Calculated properties

compound  system  theory  remark  result
clean tungsten (110) surface  reaction [CH2O]* + HfCp2Me2 → Me* + [CH2O]Hf(C5H5)2Me* (HfCp2Me2 = bis(cyclopentadienyl)dimethylhafnium) at a full inhibitor layer of trimethoxy(propyl)silane (bound by Si(nPr)(OMe)3 → SiC5H13O2* + CH2O* + ½ H2; 2.0 per nm²), surface cell area 1.48 nm²  r2SCAN+rVV10  an unconfirmed saddle  d_TS(Hf–O), reacting atoms 2.77 Å; d_TS(Hf–C), reacting atoms 2.62 Å; d_TS(C–W), reacting atoms 2.38 Å
a-HfO2 (6.7 OH/nm²)  reaction [C2H3O2]* + HfCl4 → Cl* + [C2H3O2]HfCl3* at a full inhibitor layer of acetic acid (bound by AcOH + OH* → C2H3O2* + H2O; 6.7 per nm²), less one molecule per cell,, surface cell area 1.19 nm²  r2SCAN+rVV10  an unconfirmed saddle; one patch of a glass that a learned potential made  shorter reacting Hf–O bond distance at the saddle point 2.29 Å; longer reacting Hf–O bond distance at the saddle point 2.98 Å; shorter reacting Cl–Hf bond distance at the saddle point 2.42 Å; longer reacting Cl–Hf bond distance at the saddle point 2.84 Å